When the reaction [C4H9O3P]H* + Ru(EtCp)2 → [C4H9O3P]Ru(EtCp)* + EtCpH (Ru(EtCp)2 = bis(ethylcyclopentadienyl)ruthenium) at a full inhibitor layer of butylphosphonic acid (bound by BuPO3H2 + OH* → PC4H10O3* + H2O; 0.7 per nm²) on SiOCH model surface of methylated a-SiO₂ (2.8 Si-CH₃/nm², 1.4 OH/nm²) (surface cell area 1.45 nm², p = 10 Pa) is calculated with transition-state theory on ωB97M-V//r2SCAN+rVV10 (remark: not checked against measurements; one patch of a glass that a learned potential made; the slab may have a lower form; with estimated vibrations), the common logarithm of the net per-site reaction rate in s⁻¹ at 150 °C, competition from other reactions ignored is -19.0, the common logarithm of the net per-site reaction rate in s⁻¹ at 250 °C, competition from other reactions ignored is -15.6 and the common logarithm of the net per-site reaction rate in s⁻¹ at 350 °C, competition from other reactions ignored is -13.2.